Simulation summary

Crystal	Symmetry	Theory	Enthalpy of formation [eV/atom]
LaYAl₂O₆	I-42m	DFT-PBEsol	-3.43